Q: What does PBEsol give for the (010) facet of As1 Nb2 P1 [Imm2] (6.9 Å slab)?
A: The work function φ is 4.78 eV.

Task: estimate the PBE result for the (110) facet of Ag1 Co2 Ta1 [Fm-3m] (6.4 Å slab).
Answer: work function φ 4.70 eV

Task: estimate the r2SCAN result for a (11-20)-oriented slab of Co1 Pt1 (approx. thickness: 8 Å, orientation: {110} (parent cubic basis), substitution: Ni for outermost Co).
Answer: work function φ 4.76 eV

Task: estimate the PBEsol result for the (100) facet of low-temperature Ni<sub>3</sub>Sn<sub>2</sub> (7.1 Å slab).
Answer: work function φ 4.58 eV

Task: estimate the PBEsol result for the (001) facet of rutile VO<sub>2</sub> [P4<sub>2</sub>/mnm] (4.2 Å slab).
Answer: work function φ 4.78 eV
When VO2 (P21/c) is measured, the work function is 4.81 eV.

Q: What does PBEsol give for the (001) facet of Be1 Hg2 Zn1 [P2<sub>1</sub>] (12.6 Å slab)?
A: The work function φ is 4.46 eV.

Task: estimate the PBEsol result for the (010) facet of Co4 Ge1 Si1 [P2<sub>1</sub>/m] (3.7 Å slab).
Answer: work function φ 4.84 eV

Task: estimate the PBEsol result for the Ga<sub>Ge</sub> defect in a sheet of Ge1 Sb2 Te4 (1 in every 4 substituted).
Answer: work function φ 4.71 eV

Q: What does PBEsol give for the (11-20) facet of Au1 Pt1 [P-6m2] (5.6 Å slab)?
A: The work function φ is 5.31 eV.

Task: estimate the PBE result for the (111) surface of CuRu3 [Pm-3m] (8.6 Å film) (remark: doubtful).
Answer: work function φ 5.03 eV

Q: What does PBE give for the (001) facet of Ge1 Mn2 Si1 [P2<sub>1</sub>] (13.8 Å slab)?
A: The work function φ is 4.25 eV.

Task: estimate the PBE result for the (110) facet of Si2 Zr1 [Fddd] (11.0 Å slab).
Answer: work function φ 3.81 eV
Experiment gives Si2 Zr1 (Cmcm) a work function of 3.95 eV.